Calculated properties

As measured, BaS (Fm-3m) has a band gap of 3.78 eV (rock salt, indirect).
Task: estimate the PBEsol0 result for rocksalt BaS (space group #225).
Answer: calculated E_g 3.69 eV

Q: What does PBE0 give for antifluorite Na2S (space group Fm-3m)?
A: The calculated E_g is 4.21 eV.